First-principles data

With PET-OMat-S (machine-learned potential), we obtain for a neutral Cu vacancy (site 4 of 5) in PtCu5 (Cm) (36-atom cell, Cu-rich) a defect formation energy of 1.21 eV. Calculations on a (10-10)-oriented hexagonal AlTaTi surface (P6_3/mmc) (11.8 Å thick film) with GGA-PBEsol yield a work function of 3.95 eV. Calculations on Sr substituting for In in beta-InSe (P63/mmc) (1 in 16) with r2SCAN+D3(BJ) yield a net spin moment of the cell of 0.995 μB and a largest spin moment on one atom of 0.187 μB. Calculations on a neutral arsenic vacancy (site 3 of 3) in rhombohedral AlGa6As7 (R3) (42-atom host supercell) with GGA-PBEsol yield a calculated gap between filled and empty levels of 0.000 eV. With r²SCAN, we obtain for a substitutional arsenic impurity at the germanium site in orthorhombic NbTaGe (Pnma) (sublattice concentration 1/8) a density of states within about 0.4 eV of the Fermi level of 0.389 states/eV per atom. With GGA-PBEsol, we obtain for rhombohedral Sn4NiPd2 (R-3m) (remark: without LO-TO splitting) a top optical phonon of 243 cm⁻¹. Calculations on a (10-10)-oriented rhombohedral GaF3 surface (7.2 Å thick film) with HSE06 yield an ionization potential of 11.36 eV. With PET-OMat-S (machine-learned potential), we obtain for Mg substituting for Al (site 4 of 4) in Ga4Al4AsSb7 (Cm) (1 in 12) a substitution energy of 0.08 eV. Calculations on monoclinic ZnPt2Si2 (C2/m) with HSE06 (remark: doubtful: it includes the strain energy of another functional's geometry) yield an energy of formation of -0.63 eV per atom. Calculations on trigonal ZnCdSSe (P3m1) with r²SCAN yield a lattice constant a of 4.059 Å and a lattice constant c of 26.91 Å. With GGA-PBEsol, we obtain for a neutral aluminum vacancy (3-fold site) in orthorhombic Al3Pt (Cmcm) (aluminum-rich, 32 atoms/cell) a defect formation energy of 1.51 eV. Calculations on monoclinic Cr2NiS4 (C2/m) with GGA-PBEsol yield a shortest distance between two atoms of 2.288 Å. With HSE06, we obtain for a (10-10)-oriented hexagonal Ir5Cr surface (P-62m) (16.2 Å thick film) (remark: doubtful: the cells may be in different spin or electronic states, so their differences needn't come from the stated change) a work function of 4.96 eV. With HSE06, we obtain for YPt2Ge (P63/mmc) a density of states within about 0.4 eV of the Fermi level of 0.287 states/eV per atom. Calculations on a (100)-oriented film of InPd2Ti2 (approximately 11 Å thick, indexed in the ordered unit cell, with Pt on the outermost Pd sites) with r²SCAN (remark: doubtful: the cells may be in different spin or electronic states, so their differences needn't come from the stated change) yield a work function of 3.90 eV. With PBEsol+DMFT, we obtain for a substitutional antimony impurity at the molybdenum site in monoclinic MoCrNa2O4 (P2/m) (sublattice concentration 1/4) a largest lasting moment of a d shell in the paramagnet of 2.917 μB and a largest instantaneous moment of a d shell of 3.044 μB.